Calculated properties

r²SCAN run on GaAlNP (P3m1) finished: bulk modulus = 115 GPa
PBEsol run on GaAl3Sb2As2 (Amm2) finished: bulk modulus = 61 GPa
PBEsol run on ordered Hf0.25Zr0.75C (Pm-3m) finished: bulk modulus = 241 GPa
PET-MAD-S 1.6 (machine-learned potential) run on W2MoO9 (Cmmm) finished: bulk modulus = 167 GPa
MACE-MPA-0 (machine-learned potential) run on AlScSi2O7 (C2) finished: bulk modulus = 167 GPa
PET-OMat-S (machine-learned potential) run on MgTe (Fm-3m) finished: bulk modulus = 46 GPa
r²SCAN run on MgBe3O4 (P3m1) finished: bulk modulus = 184 GPa
SevenNet-0 (machine-learned potential) run on PdAl (R-3m), at the lattice parameters of AuAl finished: bulk modulus = 72 GPa
BLYP run on cubic perovskite BaTiO3 finished: bulk modulus = 148 GPa; vs observed: bulk modulus = 200 GPa (cubic perovskite)
MACE-MPA-0 (machine-learned potential) run on HgNO3 (R3m) (remark: doubtful: it relaxed to a cell whose proportions differ from the given one's by over 8%) finished: bulk modulus = 20 GPa
r²SCAN run on ordered Ge0.5Si0.5O2 (I-4) finished: bulk modulus = 28 GPa
LDA run on Sn5Si3 (P-43m) finished: bulk modulus = 60 GPa
SevenNet-l3i5 (machine-learned potential) run on Cs2CuPBr6 (P4/mmm) finished: bulk modulus = 23 GPa
PET-OMat-S (machine-learned potential) run on Ge3C (P-3m1) finished: bulk modulus = 69 GPa
PET-MAD-S 1.6 (machine-learned potential) run on AgAuCuSn (P3m1) finished: bulk modulus = 97 GPa
PET-MAD-S 1.6+D3(BJ) (machine-learned potential) run on YScN2 (Cm) finished: bulk modulus = 165 GPa